Ti2CoNi2Si10 (titanium cobalt nickel silicide) (R-3m) by HSE03 → average DOS within approximately ±0.4 eV of the Fermi level 0.235 states/eV per atom
PtTeSe4, neutral selenium vacancy (next to 1 Pt and 2 Te) in a sheet, 36-atom supercell by HSE06 → electron affinity χ 4.31 eV